Calculated properties

CdI2-type MgI2, substitutional sulfur on the iodine site, 1 out of 18 by r²SCAN+D3(BJ) → total spin moment m_s of the cell 0.999 Bohr magnetons, max. atomic spin moment m_s 0.454 Bohr magnetons
Al5GaP6 [P31m] by GFN1-xTB (tight binding) → atomic volume 21.6 Å³ per atom
SnGeSb2 [R3m], (11-20) surface, 4.8 Å film by DFT (LDA) → surface energy per unit area 0.42 J m-2
AuTlSe2 [#119], (1 0 0) surface, 5.5 Å thin film by DFT (LDA) (remark: doubtful: it includes the strain energy of another functional's geometry) → surface energy per unit area 0.30 J m-2
Pb3SnSeTe3 [P4/mmm] by DFT (PBE) → enthalpy of formation -0.40 eV per atom
RuNbO4 [#65], (1 0 0) surface, 13.0 Å thin film by DFT (PBEsol) → surface energy per unit area 1.11 J m-2
Zr4Ni3PdSn4 [#215] by DFT (PBE) → bulk modulus B_0 121 GPa
TaNb2N3 [#187], neutral niobium-on-tantalum antisite, 24-atom cell, chemical potentials of the pure elements by DFT (r2SCAN) (remark: doubtful: it includes the strain energy of another functional's geometry) → E_form -0.06 eV
InGaAl2N4 [#82], (1 0 0) surface, 4.5 Å thin film by PBE0@PBE → theoretical band-gap energy 2.50 eV
InGaSeTe [#156], isolated sheet, number of layers: 1 by HSE06@PBE (remark: doubtful) → IP 5.23 eV
TaMo3N4 [P-3m1], (10-10) surface, 4.9 Å film by DFT (r2SCAN) → surface energy per unit area 1.36 J m-2
Fe2SnSi [P-6m2] by WC → theoretical band-gap energy 0.00 eV
Ta2V [#139], (1 1 0) surface, 11.2 Å thin film by vdW-DF-cx → DOS near E_F (about ±0.2 eV) 1.391 states/eV per atom
orthorhombic Ni2Ge, (0 1 0) surface, 3.8 Å thin film by DFT (PBEsol) → work function Φ 4.80 eV
NiAs2O6 [#162], neutral missing arsenic atom, supercell of 27 atoms by DFT (PBE) → mean radial displacement of the defect's first coordination shell (positive outward) 0.122 Å, maximum change in position of a host atom 0.215 Å
SnSi3Ge2N8 [#6] by DFT (PBEsol) → atomic volume 11.9 Å³ per atom